First-principles data

CoAs$_2$ (#14) by r²SCAN → density 7.54 g/cm³, energy above competing phases -24 meV/atom, cohesive energy 3.77 eV/atom; vs observed: density 7.2 g/cm³ (monoclinic, 298 K)
Y$_2$Th (#166) by r²SCAN → density 6.99 g/cm³, energy above competing phases 8 meV/atom, cohesive energy 4.72 eV/atom, states at Fermi level 1.12 per eV per atom
Y6In3O2 (I4/mmm) by r²SCAN → density 5.58 g/cm³, energy above competing phases 88 meV/atom, cohesive energy 4.91 eV/atom, states at Fermi level 0.41 per eV per atom
Ca$_3$Sc$_4$O$_9$ (#155) by r²SCAN → density 3.57 g/cm³, energy above competing phases 87 meV/atom, cohesive energy 6.54 eV/atom
ZrFe$_3$Si$_2$ (#59) by r²SCAN → density 6.38 g/cm³, energy above competing phases 26 meV/atom, cohesive energy 5.29 eV/atom, states at Fermi level 0.53 per eV per atom
Ag$_5$Cr$_2$F$_{12}$ (#2) by r²SCAN → density 5.39 g/cm³, energy above competing phases 3 meV/atom, cohesive energy 3.71 eV/atom, states at Fermi level 0.33 per eV per atom
MoTeS (P-3m1) by r2SCAN+rVV10 → density 6.45 g/cm³, energy above competing phases 82 meV/atom, cohesive energy 4.43 eV/atom
FeCoAl$_2$ (#123) by PBEsol → density 6.17 g/cm³, energy above competing phases 0 meV/atom, states at Fermi level 0.75 per eV per atom
antifluorite Be$_2$C by r²SCAN → density 2.47 g/cm³, energy above competing phases -289 meV/atom, cohesive energy 5.36 eV/atom; vs observed: density 2.44 g/cm³ (X-ray), cohesive energy 5.12 eV per atom (cubic, atomization energy from thermochemical data at 298 K)
ScCuIn2 (I4/mmm) by r2SCAN+rVV10 → density 7.34 g/cm³, energy above competing phases 11 meV/atom, cohesive energy 3.80 eV/atom, states at Fermi level 0.28 per eV per atom
GaSbS$_4$ (#10) by r2SCAN+rVV10 → density 4.14 g/cm³, energy above competing phases 98 meV/atom, cohesive energy 3.40 eV/atom
Ca2Nb2O7 (P-31m) by r²SCAN → density 2.95 g/cm³, energy above competing phases 124 meV/atom, cohesive energy 6.43 eV/atom; vs observed: Ca2Nb2O7 (phase not stated): density 4.496 g/cm³ (from XRD lattice parameters)
LuSc(BO$_3$)$_2$ (#148) by r²SCAN → density 5.28 g/cm³, energy above competing phases 4 meV/atom, cohesive energy 7.08 eV/atom
3R-CuScO$_2$ by r²SCAN → density 4.59 g/cm³, energy above competing phases 12 meV/atom, cohesive energy 5.99 eV/atom
La2Pt3Si (Pmm2) by r²SCAN → density 11.02 g/cm³, energy above competing phases 38 meV/atom, cohesive energy 6.13 eV/atom, states at Fermi level 0.53 per eV per atom
Li2BaPt (R3m) by r²SCAN → density 5.87 g/cm³, energy above competing phases 36 meV/atom, cohesive energy 3.18 eV/atom, states at Fermi level 0.27 per eV per atom
PuFeAl (#12) by r²SCAN → density 9.81 g/cm³, energy above competing phases 52 meV/atom, cohesive energy 4.07 eV/atom, states at Fermi level 0.71 per eV per atom
YNiF$_5$ (#15) by r2SCAN+U → density 4.03 g/cm³, energy above competing phases 69 meV/atom
LuTiB$_4$ (#191) by r²SCAN → density 7.58 g/cm³, energy above competing phases 15 meV/atom, cohesive energy 6.56 eV/atom, states at Fermi level 0.22 per eV per atom
LaIrO3 (Pnma) by r²SCAN → density 9.89 g/cm³, energy above competing phases 75 meV/atom, cohesive energy 6.15 eV/atom
Ba3PbCl4F4 (P4mm) by rev-vdW-DF2 → density 5.17 g/cm³, energy above competing phases 7 meV/atom
NbMn$_2$B$_4$ (#71) by r²SCAN → density 6.58 g/cm³, energy above competing phases -9 meV/atom, cohesive energy 5.98 eV/atom, states at Fermi level 0.25 per eV per atom
MgRhP (#62) by r2SCAN+rVV10 → density 5.98 g/cm³, energy above competing phases 28 meV/atom, cohesive energy 4.52 eV/atom, states at Fermi level 0.37 per eV per atom
TbS$_2$ (#14) by r2SCAN+rVV10 → density 6.16 g/cm³, energy above competing phases -25 meV/atom